Calculated properties

copper(II) metasilicate (Pmma, orthorhombic), Si-site vanadium, 1/8 substitution by r2SCAN+rVV10 (remark: not the ground state; doubtful) -> lattice constant a 8.463 Å, lattice constant b 2.858 Å, lattice constant c 4.649 Å, mean distance from the doped site to its 4 nearest neighbours 1.771 Å, change in volume per atom 0.372 %